DFT results

| Formula | Symmetry | System | Method | Vacuum work function [eV] |
|---|---|---|---|---|
| (1 0 0)-oriented tetragonal BiInCuZr surface | No. 129 | d_slab = 6.3 Å | GGA-PBE | 4.03 |